DFT results

Si vacancy near the SiO2/Si0.75Ge0.25(001) interface (Si0.75Ge0.25 strained to Si), distance from interface 2 into Si0.75Ge0.25 = 2.0 Å, 4 bonds to Si | HSE06 (remark: one site in one model; one charge is only metastable; the defect moves or rebonds away from this site; includes a wider rearrangement of the stack; not converged with the cell's size; this method missed its lab check) | vertical transition level relative to the valence band maximum of Si0.75Ge0.25, q = -2 → -1 0.79 eV | structural relaxation energy after vertical charging, q = -2 to q = -1 0.35 eV | ΔQ (-1/-2) 2.7 amu^½ Å